{"formula": "wurtzite GaN", "case": "Fe_Ga–Fᵢ pair, charge -1, spin 5/2, about Cs symmetry, nucleus: Ga with 4 N at 1.90 to 1.96 Å, 3.2 Å from the atom with the most spin, mean of 2 alike", "xc": "r2SCAN on HSE06 geometries", "remark": "the isotropic part lacks core polarization; in a test radical the isotropic part was over 25% off the all-electron value", "A_iso(⁶⁹Ga) [MHz]": 4.92, "⁶⁹Ga anisotropic hyperfine parameter b (A∥ = a + 2b) [MHz]": 0.81}